According to DFT-r2SCAN, rhombohedral CaPdZnGa (R3m) has a Vzz at the Ga nucleus of 11.6 ×10²¹ V/m², an asymmetry parameter η of the Ga EFG tensor of 0.00, an unsigned quadrupole coupling constant (QCC) of Ga of 48.2 MHz and a highest nuclear quadrupole resonance frequency of gallium of 24.1 MHz. At the DFT-r2SCAN level, cubic Ta₃Ru (Pm3̄n) shows a Vzz at the Ta nucleus of 23.7 ×10²¹ V/m², an asymmetry parameter η of the Ta EFG tensor of 0.00, an unsigned quadrupole coupling constant (QCC) of Ta of 1819 MHz, a highest nuclear quadrupole resonance frequency of tantalum of 390 MHz and a Vzz at the Ru nucleus of 0.00 ×10²¹ V/m². At the DFT-r2SCAN level, BaUPO2 (Cmcm) shows a Vzz at the O nucleus of 0.29 ×10²¹ V/m², an asymmetry parameter η of the O EFG tensor of 0.92, an unsigned quadrupole coupling constant (QCC) of O of 0.179 MHz and a highest nuclear quadrupole resonance frequency of oxygen of 0.048 MHz. According to r²SCAN+rVV10, tetragonal In₂GeS (I4̄2d) has a Vzz at the In nucleus of -22.5 ×10²¹ V/m², an asymmetry parameter η of the In EFG tensor of 0.37, an unsigned quadrupole coupling constant (QCC) of In of 421 MHz, a highest nuclear quadrupole resonance frequency of indium of 69.3 MHz, a Vzz at the Ge nucleus of -0.71 ×10²¹ V/m² and an asymmetry parameter η of the Ge EFG tensor of 0.00. At the DFT-r2SCAN level, tetragonal CaPt₄In₆ (I4̄2m) shows a Vzz at the Ca nucleus of 2.98 ×10²¹ V/m², an asymmetry parameter η of the Ca EFG tensor of 0.00, an unsigned quadrupole coupling constant (QCC) of Ca of 2.94 MHz and a highest nuclear quadrupole resonance frequency of calcium of 0.629 MHz. At the DFT-r2SCAN level, orthorhombic Ba₂Zn₂Sn (Cmmm) shows a Vzz at the Ba nucleus of 8.01 ×10²¹ V/m², an asymmetry parameter η of the Ba EFG tensor of 0.29, an unsigned quadrupole coupling constant (QCC) of Ba of 45.7 MHz, a highest nuclear quadrupole resonance frequency of barium of 23.2 MHz, a Vzz at the Zn nucleus of 5.74 ×10²¹ V/m² and an asymmetry parameter η of the Zn EFG tensor of 0.64. At the DFT-r2SCAN level, tetragonal Fe₃Pt₁₂Ga (P4/mmm) shows a Vzz at the Ga nucleus of 0.31 ×10²¹ V/m², an asymmetry parameter η of the Ga EFG tensor of 0.85, an unsigned quadrupole coupling constant (QCC) of Ga of 1.29 MHz and a highest nuclear quadrupole resonance frequency of gallium of 0.716 MHz. At the DFT-r2SCAN level, cubic Ca₄AgIn₁₂ (Im3̄m) shows a Vzz at the Ca nucleus of 1.19 ×10²¹ V/m², an asymmetry parameter η of the Ca EFG tensor of 0.00, an unsigned quadrupole coupling constant (QCC) of Ca of 1.18 MHz, a highest nuclear quadrupole resonance frequency of calcium of 0.252 MHz and a Vzz at the Ag nucleus of 0.00 ×10²¹ V/m². According to DFT-r2SCAN, NiPd14Te (Amm2) has a Vzz at the Ni nucleus of 4.17 ×10²¹ V/m², an asymmetry parameter η of the Ni EFG tensor of 0.94, an unsigned quadrupole coupling constant (QCC) of Ni of 16.3 MHz, a highest nuclear quadrupole resonance frequency of nickel of 9.28 MHz, a Vzz at the Te nucleus of -2.87 ×10²¹ V/m² and an asymmetry parameter η of the Te EFG tensor of 0.13. At the DFT-r2SCAN level, orthorhombic Y₄Pt₃Cu (Pmm2) shows a Vzz at the Cu nucleus of -4.18 ×10²¹ V/m², an asymmetry parameter η of the Cu EFG tensor of 0.75, an unsigned quadrupole coupling constant (QCC) of Cu of 22.2 MHz and a highest nuclear quadrupole resonance frequency of copper of 12.1 MHz. According to DFT-r2SCAN, cubic FeSn₃Se (Pm3̄m) has a Vzz at the Fe nucleus of 0.00 ×10²¹ V/m², a Vzz at the Sn nucleus of -59.3 ×10²¹ V/m², an asymmetry parameter η of the Sn EFG tensor of 0.00 and a Vzz at the Se nucleus of 0.00 ×10²¹ V/m². At the DFT-r2SCAN level, rhombohedral ordered Zr₀.₅Ti₁.₅Se₃ (R3̄) shows a Vzz at the Zr nucleus of -9.59 ×10²¹ V/m², an asymmetry parameter η of the Zr EFG tensor of 0.09, an unsigned quadrupole coupling constant (QCC) of Zr of 40.8 MHz, a highest nuclear quadrupole resonance frequency of zirconium of 12.2 MHz, a Vzz at the Se nucleus of 2.21 ×10²¹ V/m² and an asymmetry parameter η of the Se EFG tensor of 0.83. At the DFT-r2SCAN level, cubic Ta₃FeAl₂C (Fd3̄m) shows a Vzz at the Al nucleus of 0.92 ×10²¹ V/m², an asymmetry parameter η of the Al EFG tensor of 0.00, an unsigned quadrupole coupling constant (QCC) of Al of 3.27 MHz, a highest nuclear quadrupole resonance frequency of aluminum of 0.981 MHz, a Vzz at the C nucleus of -0.51 ×10²¹ V/m² and an asymmetry parameter η of the C EFG tensor of 0.01. At the DFT-r2SCAN level, monoclinic CuNbSe₂ (P2₁/m) shows a Vzz at the Cu nucleus of 1.98 ×10²¹ V/m², an asymmetry parameter η of the Cu EFG tensor of 0.84, an unsigned quadrupole coupling constant (QCC) of Cu of 10.5 MHz, a highest nuclear quadrupole resonance frequency of copper of 5.83 MHz, a Vzz at the Nb nucleus of -3.13 ×10²¹ V/m² and an asymmetry parameter η of the Nb EFG tensor of 0.30. At the DFT-r2SCAN level, tetragonal MnPd₄PtP (P4/mmm) shows a Vzz at the Mn nucleus of 0.73 ×10²¹ V/m², an asymmetry parameter η of the Mn EFG tensor of 0.00, an unsigned quadrupole coupling constant (QCC) of Mn of 5.82 MHz, a highest nuclear quadrupole resonance frequency of manganese of 1.75 MHz, a Vzz at the P nucleus of 1.00 ×10²¹ V/m² and an asymmetry parameter η of the P EFG tensor of 0.00. At the r²SCAN+U level, tetragonal CrRhGeO₆ (P4₂nm) shows a Vzz at the Cr nucleus of -4.80 ×10²¹ V/m², an asymmetry parameter η of the Cr EFG tensor of 0.18, an unsigned quadrupole coupling constant (QCC) of Cr of 17.4 MHz, a highest nuclear quadrupole resonance frequency of chromium of 8.76 MHz, a Vzz at the Rh nucleus of 8.79 ×10²¹ V/m² and an asymmetry parameter η of the Rh EFG tensor of 0.84.